| crystal | symmetry | case | method | result |
|---|---|---|---|---|
| Ni4ZnAl | C2/m | Au substituting for Ni (next to 3 Al, 7 Ni and 2 Zn), 1 in 24 | HSE06 hybrid DFT | density of states within about 0.4 eV of the Fermi energy 0.446 states/eV per atom |
| Pd8SnAs2 | P-1 | Au substituting for Pd (13-fold site), 1 in 24 | r2SCAN meta-GGA | density of states within about 0.4 eV of the Fermi energy 0.358 states/eV per atom |
| TaCuAl₆ | P4/mmm | neutral point defect Va_Cu, periodic cell with 32 atoms | HSE06 hybrid DFT | density of states within about 0.4 eV of the Fermi energy 0.426 states/eV per atom |
| Sc₃FeC₃ | Cmcm | neutral point defect Va_Sc (site 1 of 2), periodic cell with 28 atoms | HISS | density of states within about 0.4 eV of the Fermi energy 0.169 states/eV per atom; electron spin polarization in an energy window around E_F 75.51 %; M_tot per cell 9 μ_B; largest atomic spin magnetic moment 1.942 μ_B |
| PtAg₈ | I4/mmm | point defect Li_Ag (next to 10 Ag and 2 Pt), 1 of 24 replaced | r²SCAN+SOC | density of states within about 0.4 eV of the Fermi energy 0.230 states/eV per atom |
| IrIn5 | I4/mcm | - | OFR2 | density of states within about 0.4 eV of the Fermi energy 0.366 states/eV per atom |
| V3Ru | Cmcm | - | r²SCAN+SOC | density of states within about 0.4 eV of the Fermi energy 0.656 states/eV per atom |
| V4MnIr5 | P4/mmm | Ta substituting for V (site 2 of 2), 25% Ta | PBEsol+SOC | density of states within about 0.4 eV of the Fermi energy 1.076 states/eV per atom; M_tot per cell 2.849 μ_B; largest atomic spin magnetic moment 2.772 μ_B; magnitude of the largest atomic orbital magnetic moment 0.036 μ_B |
| Hf₃PtCu₂Zn₃ | P31m | neutral point defect Cu_Hf, periodic cell with 27 atoms | r²SCAN+D3(BJ) | density of states within about 0.4 eV of the Fermi energy 0.603 states/eV per atom |
| CaPd₂GaGe | P4/nmm | neutral point defect Ge_Pd (4-fold site), periodic cell with 30 atoms | HSE06 hybrid DFT | density of states within about 0.4 eV of the Fermi energy 0.395 states/eV per atom |
| Nb₅Te₄ | I4/m | point defect Ge_Nb (12-fold site), 1 of 15 replaced | DFT (PBEsol) | density of states within about 0.4 eV of the Fermi energy 0.607 states/eV per atom |
| InGaB₂As₃Sb | P1 | - | r2SCAN meta-GGA | density of states within about 0.4 eV of the Fermi energy 0.094 states/eV per atom; In₂B₂As₃Sb–Ga₂B₂As₃Sb mixing energy (Cm endmembers as reference) 16.75 meV per atom |